OsOBr2 (space group Immm)
functional: HSE06+D3(BJ)
remark: doubtful
computed band gap: 0.55 eV

monoclinic Ti4AlSb (space group C2/m), (110) face, 13.6 Å film
functional: r2SCAN meta-GGA
computed band gap: 0.00 eV

Mg2PbS3 (space group P-3m1)
functional: PBEsol+D3(BJ)
computed band gap: 1.17 eV

NiAs-type cobalt monoantimonide
functional: r2SCAN meta-GGA
computed band gap: 0.00 eV